Calculated properties

With transition-state theory on r2SCAN+rVV10, we obtain for RuO4 adsorbed on a full inhibitor layer of 1,2,4-triazole (bound by triazole + OH* → C2H2N3* + H2O; 3.4 per nm²), less one molecule per cell, on a-SiO$_{2}$ with a surface OH coverage of 4.1 per nm² (10 Pa gas pressure, 1.45 nm² cell) (remark: not checked against measurements; one patch of a glass that a learned potential made; the slab has a lower form; with estimated vibrations) a log10 θ$_{mol}$,eq (fractional, non-reactive) at 250 °C of -7.0.